In-Zn-O in the amorphous phase (In:Zn at. ratio 2:1), O atom (bonded to 4 In; 3.95 Å from the defect) at interstitial H (charge +1; as a hydroxyl; nearest metals Zn at 2.3 Å, In at 2.6 Å, In at 2.7 Å, In at 2.8 Å and In at 2.8 Å) by HSE06 on r2SCAN geometries (remark: such values missed their lab check; a learned potential made the glass) -> ¹⁷O quadrupole coupling constant (C_Q) 3.04 MHz
amorphous InGaZnO4, O atom (bonded to 2 Ga and 1 Zn; 3.35 Å from the defect) at an O vacancy holding one H (charge -1; as H on metal; the missing O was bonded to 1 In, 1 Ga and 2 Zn; nearest metals Ga at 2.0 Å, In at 2.1 Å, Zn at 2.3 Å, Zn at 2.4 Å and In at 3.6 Å) by r2SCAN (remark: such values missed their lab check; a learned potential made the glass; it may ionize in a larger cell; metals trap two of the electrons, and in HSE06 such forms are almost never as stable as charge +1) -> ¹⁷O quadrupole coupling constant (C_Q) 4.56 MHz, quadrupolar asymmetry parameter η_Q 0.53